Simulation summary

Q: What does PBE give for P1 Se3 Y4 [Pm-3m, #221]?
A: The heat of formation is -1.77 eV atom⁻¹.